Simulation summary

## C9H9NO4 [P-1]
r2SCAN+rVV10 results
stiffness coefficient c11: 19.1 GPa
stiffness coefficient c12: 7.5 GPa
stiffness coefficient c13: 8.5 GPa
stiffness coefficient c22: 34.7 GPa
stiffness coefficient c23: 7.9 GPa
stiffness coefficient c33: 20.4 GPa

## Bi2(SeO3)2(SeO4) [C2/c]
DFT (r2SCAN) results
stiffness coefficient c44: 31.7 GPa
stiffness coefficient c55: 25.5 GPa
stiffness coefficient c66: 14.0 GPa
stiffness coefficient c15: 2.5 GPa
stiffness coefficient c25: -7.2 GPa
stiffness coefficient c35: 8.8 GPa

## TlThF5 [P21/c]
DFT (r2SCAN) results
stiffness coefficient c46: -7.6 GPa

## C8H6N3NaO2 [C2/c]
r2SCAN+rVV10 results
stiffness coefficient c46: 2.1 GPa

## ScZn2Sn [P4/mmm]
DFT (r2SCAN) results
stiffness coefficient c11: 157 GPa
stiffness coefficient c12: 57.7 GPa
stiffness coefficient c13: 44.0 GPa
stiffness coefficient c33: 142 GPa
stiffness coefficient c44: 57.5 GPa
stiffness coefficient c66: 62.3 GPa

## BaCa2Ge3O9 [P-1]
DFT (r2SCAN) results
stiffness coefficient c45: -1.2 GPa
stiffness coefficient c46: 1.6 GPa
stiffness coefficient c56: 1.5 GPa

## MgPd2Zn2 [C2/m]
DFT (r2SCAN) results
stiffness coefficient c44: 12.3 GPa
stiffness coefficient c55: 22.9 GPa
stiffness coefficient c66: 58.4 GPa
stiffness coefficient c15: 37.5 GPa
stiffness coefficient c25: -22.1 GPa
stiffness coefficient c35: -4.1 GPa

## FeCo2Pd6 [C2/m]
DFT (r2SCAN) results
stiffness coefficient c11: 257 GPa
stiffness coefficient c12: 122 GPa
stiffness coefficient c13: 130 GPa
stiffness coefficient c22: 235 GPa
stiffness coefficient c23: 168 GPa
stiffness coefficient c33: 258 GPa